Simulation summary

With HSE06 hybrid DFT, we obtain for an aluminum-on-germanium substitution (Al_Ge) in alpha-quartz germanium dioxide (charge +1, spin 1, about C2 symmetry, nucleus: O with 2 Ge at 1.72 to 1.76 Å, 2.74 Å from the atom with the most spin, mean of 2 alike) an isotropic ¹⁷O hyperfine coupling a of -2.20 MHz, an axial ¹⁷O hyperfine coupling b (A∥ = a + 2b) of -3.89 MHz, a quadrupole coupling eQVzz/h of ¹⁷O of -7.52 MHz, a field-gradient asymmetry η of 0.44, a net spin on the atom (in its Voronoi cell) of 0.040 electrons and a net s spin on the atom (in its PAW sphere) of 0.001 electrons. Calculations on the tin–gallium complex (Sn_Si–Ga_Si) in α-quartz silica (charge 0, spin 1/2, about C1 symmetry, nucleus: O with 1 Si at 1.60 Å and 1 Ga at 1.78 Å, 2.68 Å from the atom with the most spin) with DD-PBE0 on HSE06 geometries yield an isotropic ¹⁷O hyperfine coupling a of -10.2 MHz, an axial ¹⁷O hyperfine coupling b (A∥ = a + 2b) of -5.80 MHz, a quadrupole coupling eQVzz/h of ¹⁷O of -4.86 MHz and a net spin on the atom (in its Voronoi cell) of 0.029 electrons. With r²SCAN on HSE06 geometries, we obtain for Lu on Hf's site next to Nb on Hf's site in monoclinic HfO2 (space group P21/c) (charge +1, spin 1/2, about C1 symmetry, nucleus: O with 3 Hf at 2.03 to 2.16 Å, 2.74 Å from the atom with the most spin) (remark: in a test radical the isotropic part was over 25% off the all-electron value) an isotropic ¹⁷O hyperfine coupling a of -13.9 MHz and an axial ¹⁷O hyperfine coupling b (A∥ = a + 2b) of -13.6 MHz. With DD-PBE0 on HSE06 geometries, we obtain for an iridium-on-indium substitution (Ir_In) in bixbyite indium oxide (charge +3, spin 3/2, on the In site with 6 O at a mean 2.18 Å, about S6 symmetry, nucleus: O with 1 Ir at 1.93 Å and 3 In at 2.27 to 2.38 Å, 1.93 Å from the atom with the most spin, mean of 6 alike) an isotropic ¹⁷O hyperfine coupling a of -4.03 MHz, an axial ¹⁷O hyperfine coupling b (A∥ = a + 2b) of 4.93 MHz, a quadrupole coupling eQVzz/h of ¹⁷O of -4.65 MHz and a net spin on the atom (in its Voronoi cell) of 0.164 electrons.